## hcp gallium [P6_3/mmc, #194]
DFT-r2SCAN results
D(E) averaged from about 0.2 eV below to about 0.2 eV above E_F: 0.371 states/eV per atom
Fermi-surface average of v_F: 17.11 10⁵ m/s
Drude ħω_p (rms average over x, y and z): 13.22 eV
ω_p (basal plane): 13.23 eV
unscreened plasma frequency along c: 13.19 eV
orientation-averaged ρλ product: 5.110 10⁻¹⁶ Ω m²

## Zr3S4Te2 [P-3m1], +1% biaxial strain in the (0001) plane
LDA+SOC results
D(E) averaged from about 0.2 eV below to about 0.2 eV above E_F: 0.264 states/eV per atom

## Ba2Zn2SiSn [P-6m2]
PBEsol+D3 results
D(E) averaged from about 0.2 eV below to about 0.2 eV above E_F: 0.337 states/eV per atom

## CsRbHg2Bi2 [P4mm]
DFT (LDA) results
D(E) averaged from about 0.2 eV below to about 0.2 eV above E_F: 0.187 states/eV per atom

## AgMg3Zn2 [Amm2]
DFT-PBEsol results
D(E) averaged from about 0.2 eV below to about 0.2 eV above E_F: 0.251 states/eV per atom

## SnGeN2 [P6_3/mmc, #194]
DFT (LDA) results
D(E) averaged from about 0.2 eV below to about 0.2 eV above E_F: 0.090 states/eV per atom

## AgAl5 [P2/m, #10]
WC results
D(E) averaged from about 0.2 eV below to about 0.2 eV above E_F: 0.359 states/eV per atom

## Mg2ScPd2 [C2/m, #12], ε_[001] = +1.6%, uniaxial
DFT-PBEsol results
D(E) averaged from about 0.2 eV below to about 0.2 eV above E_F: 0.490 states/eV per atom
energy relative to the unstrained structure: 0.286 meV/atom
uniaxial tensile stress (negative in compression): -0.328 GPa

## MoWB [Cmcm, #63], cell parameters taken from NbWB
TM results
D(E) averaged from about 0.2 eV below to about 0.2 eV above E_F: 0.438 states/eV per atom

## TiPtCuIn [F-43m, #216]
LAK results
D(E) averaged from about 0.2 eV below to about 0.2 eV above E_F: 0.389 states/eV per atom
Fermi-surface average of v_F: 2.969 10⁵ m/s

## gallium suboxide [P6_3mc, #186]
DFT-HSE06 results
D(E) averaged from about 0.2 eV below to about 0.2 eV above E_F: 0.100 states/eV per atom

## MgSc2Zr [P4/mmm, #123]
DFT-PBEsol results
D(E) averaged from about 0.2 eV below to about 0.2 eV above E_F: 1.149 states/eV per atom
Fermi-surface average of v_F: 2.224 10⁵ m/s
G_Hill: 31.44 GPa
modulus of elasticity (Hill average): 80.09 GPa
elastic stiffness coefficient c11: 105.9 GPa
elastic stiffness coefficient c12: 27.44 GPa

## HoCo3B2 [P6/mmm]
OFR2 results
remark: doubtful: the cells may be in different spin or electronic states, so their differences needn't come from the stated change
D(E) averaged from about 0.2 eV below to about 0.2 eV above E_F: 1.134 states/eV per atom
spin polarization near the Fermi level: -60.98 %
largest single-site spin moment (m_max): 3.653 μB
measured: HoCo3B2 (phase not stated): ordered moment 5.08 μB (for Ho, 4.5 K, neutron diffraction)

## B19 TiPt [Pmma], +3.38% shear strain between [100] and [010]
DFT (LDA) results
D(E) averaged from about 0.2 eV below to about 0.2 eV above E_F: 1.009 states/eV per atom
Fermi-surface average of v_F: 3.413 10⁵ m/s
energy relative to the unstrained structure: 4.093 meV/atom
shear stress: 2.576 GPa

## YPt4CuGa2 [P4/mmm, #123], cell parameters taken from YRh4CuGa2
DFT-HSE06 results
D(E) averaged from about 0.2 eV below to about 0.2 eV above E_F: 0.415 states/eV per atom

## LaYRu2Co2B4 [C222, #21], ε_[100] = +0.75%, uniaxial
BEEF-vdW results
D(E) averaged from about 0.2 eV below to about 0.2 eV above E_F: 0.288 states/eV per atom
energy relative to the unstrained structure: 0.615 meV/atom
uniaxial tensile stress (negative in compression): 2.088 GPa